Calculated properties

crystal; space group; case; functional; remark; result
Mo2N; I41/amd; interstitial Os; RPBE on r²SCAN geometries; "not checked against measurements; the host's order may not be its lowest; the perfect host can distort, which makes this less sure; a lower, disordered structure isn't counted"; solution energy of Os relative to bulk Os 5.79 eV
MoSi2; I4/mmm; P trapped at a vacancy of Mo, P next to 7 Si and 1 Mo, including the vacancy's formation, P taken from PH3 with release of H2, removed Mo referred to the pure element; RPBE on rescaled r²SCAN geometries; "not checked against measurements; vacancy energies converge slowly with the cell's size in this crystal"; "solution energy without ZPE correction 5.38 eV; heat of solution with the ZPE correction calculated in r2SCAN 5.21 eV"
a-Hf2Si2O5N2; -; one He atom, at one cell's lowest site, centred 2.97 Å from the nearest atom of the undisturbed glass, closest contact He to O 2.98 Å; PBE0-D3(BJ) on r²SCAN+rVV10 geometries; "not checked against measurements; a learned potential made the glass"; E_sol (vs. free gas, < 0 if bound) -0.06 eV
NiSi; Pnma; one C atom captured by the Si monovacancy, C next to 5 Ni, including the vacancy's formation, C taken from CH4 with release of H2, removed Si referred to the pure element; PBEsol on rescaled r²SCAN geometries; not checked against measurements; "solution energy without ZPE correction 4.82 eV; heat of solution with the ZPE correction calculated in r2SCAN 4.24 eV"
ScAl; Pm-3m; K on Al's site; RPBE on r²SCAN geometries; not checked against measurements; K impurity formation energy, referenced to bulk K and bulk Al 4.36 eV
WSi2; I4/mmm; interstitial C, most stable site, C taken from CH4 with release of H2; PBEsol on rescaled r²SCAN geometries; not checked against measurements; "solution energy without ZPE correction 5.76 eV; heat of solution with the ZPE correction calculated in r2SCAN 5.24 eV"
Al2Pt; Fm-3m; one P atom captured by the Al monovacancy, P next to 4 Pt and 6 Al, including the vacancy's formation, P taken from P2 gas, removed Al referred to the pure element; RPBE on rescaled r²SCAN geometries; not checked against measurements; "solution energy without ZPE correction 0.20 eV; heat of solution with the ZPE correction calculated in r2SCAN 0.23 eV"
CoSi2; Fm-3m; Zn on Co's site, rich limits set by the pure elements or spontaneous vacancies, ignoring other compounds; RPBE on r²SCAN geometries; not checked against measurements; "heat of solution of bulk zinc at the Co-rich limit 2.17 eV; heat of solution of bulk zinc at the Si-rich limit 0.94 eV"
RuO2; P42/mnm; one Ar atom captured by the O monovacancy, Ar next to 3 Ru and 9 O, including the vacancy's formation, Ar taken from Ar gas, removed O referred to the pure element; PBEsol on rescaled r²SCAN geometries; "not checked against measurements; run without spin, though r2SCAN would give the crystal moments"; "solution energy without ZPE correction 7.04 eV; heat of solution with the ZPE correction calculated in r2SCAN 7.10 eV"
excess Au atom in non-crystalline SiO2; -; charge +2, Fermi level at mid-gap, mean over cells' lowest sites; HSE06 on r²SCAN geometries; "not checked against measurements; a learned potential made the glass"; E_sol vs. isolated Au atom 3.57 eV
TiSi2; Cmcm; He_{i} defect, most stable site, He next to 5 Si, He taken from He gas; RPBE on rescaled r²SCAN geometries; not checked against measurements; "solution energy without ZPE correction 3.99 eV; heat of solution with the ZPE correction calculated in r2SCAN 4.13 eV"
HfB2; P6/mmm; Ca_{Hf} defect; PBEsol on r²SCAN geometries; "not checked against measurements; may not be converged with the cell's size"; Ca impurity formation energy, referenced to bulk Ca and bulk Hf 2.56 eV
Al2Au; Fm-3m; Ag_{Au} defect; r2SCAN meta-GGA; not checked against measurements; Ag impurity formation energy, referenced to bulk Ag and bulk Au 1.48 eV
HfN; Fm-3m; Sn_{i} defect; RPBE on r²SCAN geometries; "not checked against measurements; it pushes an atom of N off its site"; solution energy of Sn relative to bulk Sn 12.47 eV
TiAlN2; I41/amd; Ir on Ti's site, an ordered alloy; r2SCAN meta-GGA; not checked against measurements; Ir impurity formation energy, referenced to bulk Ir and bulk Ti 5.76 eV
BSG (Si30B8O72, B:Si = 4:15); -; one He atom, at one cell's lowest site, centred 3.28 Å from the nearest atom of the undisturbed glass, closest contact He to O 3.28 Å; PBE0-D3(BJ) on r²SCAN+rVV10 geometries; "not checked against measurements; the glass is a bond-switching model"; E_sol (vs. free gas, < 0 if bound) -0.05 eV